{"compound": "bare TiN(100)", "system": "reaction SiPh(OMe)3 → SiPh(OMe)2* + OMe* (SiPh(OMe)3 = trimethoxy(phenyl)silane), 1.16 nm² cell, gas at 10 Pa", "method": "transition-state theory on r2SCAN+rVV10", "remark": "this method missed its lab check on sticking probabilities; crowded by its periodic images", "log10 of the prefactor of the reaction from the adsorbed state in s⁻¹ (250 °C)": 14.6, "log10 of the rate constant of the reaction from the adsorbed state in s⁻¹ (250 °C)": 3.9}
{"compound": "non-crystalline SiO2 with 4.1 surface OH groups per square nanometer", "system": "reaction O-[C3H9Si]* + ZrCl4 → O-ZrCl3* + [C3H9Si]Cl at a full inhibitor layer of (dimethylamino)trimethylsilane (bound by SiMe3(NMe2) + H* → SiC3H9* + C2H7N; 2.8 per nm²), less one molecule per cell,, lateral cell area 1.45 nm², under 10 Pa of gas", "method": "transition-state theory on r2SCAN+rVV10", "remark": "not checked against measurements; one patch of a glass that a learned potential made; the slab has a lower form; with estimated vibrations", "log10 of the prefactor of the reaction from the adsorbed state in s⁻¹ (250 °C)": 13.1, "log10 of the rate constant of the reaction from the adsorbed state in s⁻¹ (250 °C)": -3.3}
{"compound": "bare W(110) slab", "system": "reaction HfCp(NMe2)3 → Hf(C5H5)(NMe2)2* + NMe2* (HfCp(NMe2)3 = (cyclopentadienyl)tris(dimethylamido)hafnium) at a full inhibitor layer of trimethylamine (bound by NMe3 → C3H8N* + ½ H2; 3.4 per nm²), less one molecule per cell,, lateral cell area 1.48 nm², under 10 Pa of gas", "method": "transition-state theory on r2SCAN+rVV10", "remark": "not checked against measurements; from a constrained structure, not a true saddle; the inhibitors move aside, over an unknown barrier; with estimated vibrations", "log10 of the prefactor of the reaction from the adsorbed state in s⁻¹ (250 °C)": 8.2, "log10 of the rate constant of the reaction from the adsorbed state in s⁻¹ (250 °C)": -22.8}
{"compound": "bare Ru(0001) slab", "system": "reaction Si(nBu)(OH)3 → C4H11O3Si* + H* (by C-H scission; Si(nBu)(OH)3 = butyltrihydroxysilane), lateral cell area 1.01 nm², under 10 Pa of gas", "method": "transition-state theory on r2SCAN+rVV10", "remark": "this method missed its lab check on sticking probabilities; crowded by its periodic images; with estimated vibrations", "log10 of the prefactor of the reaction from the adsorbed state in s⁻¹ (250 °C)": 12.4, "log10 of the rate constant of the reaction from the adsorbed state in s⁻¹ (250 °C)": 9.5}